Calculated properties

crystal, symmetry, case, functional, remark, result
L12 Cu₃Ag, Pm3̄m, ε_biax = -1% in the (001) plane, r2SCAN, doubtful, mean Fermi velocity 8.997 10⁵ m/s
LiIn₃, Pm3̄m, -, LDA (VWN), doubtful, mean Fermi velocity 11.27 10⁵ m/s
CoHgAsBr, P3m1, -, LDA, -, mean Fermi velocity 2.963 10⁵ m/s
PdAgCuIn, P3m1, -, LAK, doubtful, mean Fermi velocity 8.160 10⁵ m/s
hcp Mg, P63/mmc, -, SCAN, doubtful, mean Fermi velocity 9.249 10⁵ m/s
MnCoAlSi, F4̄3m, -0.75% axial strain in the [111] direction, optB88-vdW, -, "mean Fermi velocity 3.292 10⁵ m/s; energy relative to the unstrained cell 0.577 meV/atom; uniaxial stress, positive in tension -2.267 GPa"
AuInClBr, Amm2, lattice fixed to that of AgInClBr, TPSS, -, mean Fermi velocity 4.588 10⁵ m/s
B2 ScAl, -, -, PBE, doubtful, mean Fermi velocity 4.532 10⁵ m/s
MgEu, Pm-3m, -1% uniaxial strain along [001], r2SCAN, -, mean Fermi velocity 2.622 10⁵ m/s; largest spin moment on one atom 6.562 μB
FePdCo₂, P4/mmm, -, LDA, doubtful, mean Fermi velocity 3.059 10⁵ m/s
CuAlO₂, R3m, -, TPSS, -, mean Fermi velocity 1.244 10⁵ m/s
Co₂NBr, P4̄m2, lattice fixed to that of Co₂NCl, r2SCAN, -, mean Fermi velocity 2.079 10⁵ m/s